## underdense amorphous InGaZnO4 of density 4.75 g/cm³, O atom (bonded to 1 Ga and 2 Zn; 3.41 Å from the defect) at interstitial H (charge +1; as a hydroxyl; nearest metals Ga at 2.5 Å, Ga at 2.7 Å, In at 2.8 Å, Ga at 3.3 Å and Ga at 3.9 Å)
LAK on r2SCAN geometries results
remark: such values missed their lab check; a learned potential made the glass; includes a lasting rearrangement of the glass
¹⁷O quadrupole coupling constant (C_Q): 4.34 MHz